DFT results

rhombohedral LaNiO3, Ge atom occupying a Ni lattice site, 1 out of 8 by MS-PBEl => mean density of states in a window of roughly ±0.4 eV centred on EF 0.243 states/eV per atom
SrIrBN (No. 129), P atom occupying a N lattice site, 1 out of 8 by PBEsol => mean density of states in a window of roughly ±0.4 eV centred on EF 0.486 states/eV per atom
Ge4Sb2Te5Se (No. 6) by HSE06 => mean density of states in a window of roughly ±0.4 eV centred on EF 0.203 states/eV per atom
LiCaSi2 (No. 62), Mg atom occupying a Li lattice site, 12.5% Mg substitution by LDA => mean density of states in a window of roughly ±0.4 eV centred on EF 0.273 states/eV per atom
1T-niobium diselenide (No. 164) by GFN1-xTB (tight binding) => mean density of states in a window of roughly ±0.4 eV centred on EF 1.031 states/eV per atom
Zr3MoRu2Si3 (Cm) by rMS-RPBEl => mean density of states in a window of roughly ±0.4 eV centred on EF 0.360 states/eV per atom
Sr2Ag4SnGe3 (P-4m2), neutral Ag vacancy (site 2 of 3), 30-atom cell by PBEsol => mean density of states in a window of roughly ±0.4 eV centred on EF 0.461 states/eV per atom
Ti3InAl2 (No. 123), Mo atom occupying a Ti lattice site (next to 8 Al and 4 Ti), 1 out of 12 by r²SCAN+SOC => mean density of states in a window of roughly ±0.4 eV centred on EF 0.716 states/eV per atom
TaCoAl2 (No. 123) by HSE06 => mean density of states in a window of roughly ±0.4 eV centred on EF 0.305 states/eV per atom
Mg3Zn2Sn (No. 123), neutral Zn on the Sn site, supercell of 54 atoms by BLYP => mean density of states in a window of roughly ±0.4 eV centred on EF 0.356 states/eV per atom
SrCa2Cu3O6 (C2/m) by PBEsol => mean density of states in a window of roughly ±0.4 eV centred on EF 0.194 states/eV per atom, G_Hill 70.83 GPa, E_Hill 179.7 GPa, highest phonon frequency at q = 0 for the cell used in the calculation 570.0 cm^-1, SrCuO2–CaCuO2 mixing energy (P4/mmm endmembers as reference) 8.557 meV atom⁻¹, Poisson's ratio νH in the Hill approximation 0.268
Ti2IrNiCu2Al2 (No. 115), Zn atom occupying a Cu lattice site (site 1 of 2), 1 out of 8 by r2SCAN => mean density of states in a window of roughly ±0.4 eV centred on EF 0.517 states/eV per atom
SrPdAg4 (No. 216), La atom occupying a Sr lattice site, 1 out of 4 by TPSS (remark: doubtful: the average over energy may be far from the value at the Fermi level itself, and can even change the other way) => mean density of states in a window of roughly ±0.4 eV centred on EF 0.348 states/eV per atom
Sc3C2Sb (No. 194), Nb atom occupying a Sc lattice site (3-fold site), 1 out of 18 by HSEsol (remark: doubtful: the cells may differ in a second way, such as a distortion that only some of them made, so their differences needn't come from the stated change) => mean density of states in a window of roughly ±0.4 eV centred on EF 0.254 states/eV per atom
VMo4 (R-3m), Zr substituting for V, 1 in 7 by r²SCAN+SOC => mean density of states in a window of roughly ±0.4 eV centred on EF 0.523 states/eV per atom
VSn2TaSe8 (No. 10), Te atom occupying a Se lattice site (next to 1 Sn and 2 Ta), 1 out of 16 by rVV10 => mean density of states in a window of roughly ±0.4 eV centred on EF 0.468 states/eV per atom
NbPtGe (P-6m2) by LDA => mean density of states in a window of roughly ±0.4 eV centred on EF 0.683 states/eV per atom
NbWMo2Se8 (No. 44), neutral missing Se atom (site 1 of 4), supercell of 24 atoms by r2SCAN (remark: doubtful: the average over energy may be far from the value at the Fermi level itself, and can even change the other way) => mean density of states in a window of roughly ±0.4 eV centred on EF 0.142 states/eV per atom
full-Heusler FeCo2Ge by WC => mean density of states in a window of roughly ±0.4 eV centred on EF 1.121 states/eV per atom, near-EF spin polarization -67.16 %, largest local magnetic moment (spin contribution) 2.842 Bohr magnetons
AgSeO3, neutral Se on the Ag site in a sheet, supercell of 20 atoms by BLYP => mean density of states in a window of roughly ±0.4 eV centred on EF 0.207 states/eV per atom
Ir3Rh2 (No. 139), neutral missing Ir atom (next to 4 Ir and 8 Rh), supercell of 25 atoms by optB88-vdW => mean density of states in a window of roughly ±0.4 eV centred on EF 1.091 states/eV per atom
Hf6CN5 (No. 148), neutral C on the N site (site 2 of 3), supercell of 48 atoms by r2SCAN => mean density of states in a window of roughly ±0.4 eV centred on EF 0.214 states/eV per atom
WP2 (Cmc21), Al substituting for W, 12.5% Al by PBEsol => mean density of states in a window of roughly ±0.4 eV centred on EF 0.231 states/eV per atom
Ti2Pt12ZnGa (No. 139) by r2SCAN => mean density of states in a window of roughly ±0.4 eV centred on EF 0.527 states/eV per atom, TiPt6Ga–TiPt6Zn mixing energy (P4/mmm endmembers as reference) -1.933 meV atom⁻¹